Simulation summary

According to r²SCAN, HfZr2NbN4 in P2/m has a ⟨V_Bader⟩(Hf) of 10.7 Å³, a ⟨V_Bader⟩(Zr) of 11.2 Å³, a ⟨V_Bader⟩(Nb) of 12.1 Å³ and a ⟨V_Bader⟩(N) of 11.9 Å³.